DFT results

formula  symmetry  case  theory  remark  result  experimental value
CaGaAlTe4  P4/nbm, #125  -  PET-OMat-S+D3(BJ) (machine-learned potential)  -  Hill shear modulus 17.10 GPa; polycrystalline Young's modulus (Hill) 43.23 GPa; C11 41.37 GPa; C12 26.73 GPa; C13 16.25 GPa; C33 77.77 GPa  -
Hf3VSi2  Cmmm  -  DFT-HSE06  doubtful: the average over energy may be far from the value at the Fermi level itself, and can even change the other way  N(E) within ~0.4 eV of EF 0.515 states/eV per atom  -
Mg3Zn3S5Se  P3m1, #156  -  DFT-PBEsol  -  calculated band gap 1.9 eV  -
yttrium sulfide (Y2S3)  C2/m, #12  on the lattice of Sc2S3  M08-HX  -  calculated minimum direct energy gap 4.551 eV  unstrained Y2S3 (monoclinic, P21/m): band gap 2.58 eV
Cd5Cu  P4/mmm, #123  -  DFT-HSE06  doubtful: it relaxed to a cell whose proportions differ from the given one's by over 8%  calculated band gap 0.0 eV  -
Zn2ZrO4  Imma, #74  -  DFT-r2SCAN  without LO-TO splitting  top zone-centre optical mode 668 1/cm  -
Cu4SnSiS6  Cm, #8  -1.2% biaxial strain in the (001) plane  DFT-r2SCAN  -  V/N 18 Å³/atom  -
Ta5Pt  C2/m  -  EAM (force field)  -  lowest optical phonon frequency at Γ (imaginary shown as negative) 68.79 1/cm  -